BaRhO3 in R-3m by DFT-r2SCAN → occupation n_5p per Ba atom 5.9, normalized first moment of the occupied Ba 5p projected density of states about E_F -11.90 eV, occupation n_4d per Rh atom 7.0, normalized first moment of the occupied Rh 4d projected density of states about E_F -3.83 eV, occupation n_2p per O atom 5.0, normalized first moment of the occupied O 2p projected density of states about E_F -3.56 eV